First-principles data

| crystal | space group | system | functional | density of electronic states g(E) within roughly 0.2 eV on either side of the Fermi level [states/eV per atom] |
|---|---|---|---|---|
| Zr4PtSi | P4/mcc | (101) surface, 4.2 Å film | WC | 1.232 |